Simulation summary

Ti3Nb2Ru3 (space group Cmmm) by PET-OMat-S (machine-learned potential) → E_f -0.41 eV per atom
hexagonal ZrAgSn (space group P-62m, no. 189) by HSE06 hybrid DFT → E_f -0.23 eV per atom
rhombohedral CsNa2Au3Sb2 (space group R-3m, no. 166) by r2SCAN meta-GGA → E_f -0.49 eV per atom
orthorhombic Fr2P3 (space group Fmmm, no. 69) by TM (remark: doubtful: it includes the strain energy of another functional's geometry) → E_f -0.47 eV per atom
orthorhombic SrMnPtAs2 (space group F222, no. 22) by MACE-MPA-0 (machine-learned potential) → E_f -0.66 eV per atom
orthorhombic ordered KRbTe0.5Se0.5 (space group Imma, no. 74) by HSE06 hybrid DFT (remark: doubtful: it includes the strain energy of another functional's geometry) → E_f -1.14 eV per atom
tetragonal Tl3SeO4F (space group I4/mcm, no. 140) by WC (remark: doubtful: it includes the strain energy of another functional's geometry) → E_f -0.81 eV per atom
trigonal Hf2TaS5Te (space group P3m1, no. 156) by MACE-MPA-0 (machine-learned potential) (remark: doubtful: it includes the strain energy of another functional's geometry) → E_f -1.22 eV per atom
TaNbCN (space group R-3m) by DFT (PBEsol) → E_f -0.94 eV per atom
monoclinic Ca2Mg2AgAu3Zn2 (space group C2, no. 5) by r2SCAN meta-GGA → E_f -0.49 eV per atom
pseudobrookite-type Sc2TiO5 by SOGGA11 (remark: doubtful: it includes the strain energy of another functional's geometry) → E_f -2.99 eV per atom
Sr3Mg2Ag2Bi4 (space group P-3m1) by r2SCAN meta-GGA → E_f -0.74 eV per atom
hexagonal MgTa2B6 (space group P6/mmm, no. 191) by GAM → E_f -0.58 eV per atom
monoclinic Ba2HfSe4 (space group P21/m, no. 11) by r2SCAN meta-GGA → E_f -2.01 eV per atom
Pd4AgAu2 (space group C2/m) by SCAN+rVV10 (remark: doubtful: it includes the strain energy of another functional's geometry) → E_f -0.08 eV per atom
cubic Hf3Al (space group Pm-3n, no. 223) by HSE06 hybrid DFT → E_f -0.11 eV per atom
monoclinic ScWN3 (space group C2/m, no. 12) by MACE-MPA-0 (machine-learned potential) (remark: doubtful: it relaxed to a cell whose proportions differ from the given one's by over 8%) → E_f -1.00 eV per atom
CrSe (space group Cmcm) by DFT (PBEsol) → E_f -0.25 eV per atom
TlAuS2 (space group Cmcm) by HSE06 hybrid DFT → E_f -0.16 eV per atom
trigonal ordered In0.875Ga0.125Te0.375Se0.625 (space group P3m1, no. 156) by MACE-MPA-0+D3(BJ) (machine-learned potential) → E_f -0.41 eV per atom
orthorhombic LiMnPO (space group Pmma, no. 51) by BEEF-vdW → E_f -1.18 eV per atom
trigonal Ga2B2NP3 (space group P3m1, no. 156) by r2SCAN meta-GGA → E_f 0.13 eV per atom
monoclinic ordered ZnSnP1.5Sb0.5 (space group C2, no. 5) by r2SCAN meta-GGA → E_f -0.20 eV per atom
hexagonal Fe6InSi (space group P-6m2, no. 187) by r2SCAN-L → E_f 0.02 eV per atom
monoclinic NbHgI4 (space group C2/m, no. 12) by BEEF-vdW (remark: doubtful: it includes the strain energy of another functional's geometry) → E_f -0.49 eV per atom
trigonal NaCaYF6 (space group P3, no. 143) by DFT (PBEsol) → E_f -3.81 eV per atom
Nb4Ni3Rh5 (space group Pm) by SevenNet-0 (machine-learned potential) → E_f -0.27 eV per atom
orthorhombic ordered ScZn2.5Cd0.5 (space group Amm2, no. 38) by DFT (PBEsol) → E_f -0.28 eV per atom
trigonal InAlBAs3 (space group P3m1, no. 156), P3m1 site ordering, fraction of unlike pairs = 50% by DFT (PBEsol) → E_f 0.01 eV per atom
triclinic Co2PtCu4 (space group P1, no. 1) by r2SCAN meta-GGA → E_f 0.02 eV per atom
monoclinic ordered ZrSe1.25S0.75 (space group Pm, no. 6) by rVV10 → E_f -1.45 eV per atom
orthorhombic ordered In0.125Al0.875As (space group Pmm2, no. 25) by SCAN (remark: doubtful: it includes the strain energy of another functional's geometry) → E_f -0.56 eV per atom